Simulation summary

monoclinic hafnium(IV) oxide, Zr_Hf-Hᵢ, charge +1, C1 symmetry, atom: the defect's H, with 1 O and 1 Hf as neighbours / DFT (r2SCAN) / O–H–Hf bond angle: 68 degrees / H···O distance to the nearest acceptor that the O–H bond points toward: 1.93 angstrom / O···O separation in the O–H···O contact with the nearest acceptor that the bond faces: 2.6 angstrom / O–H···O bond angle for the closest acceptor that O–H points towards: 124 degrees